Simulation summary

Compound, Symmetry, Case, Theory, Surface energy [J/m²]
RaAgPoF, P4/nmm, "(100) surface, 9.4 Å film", HSE06, 0.3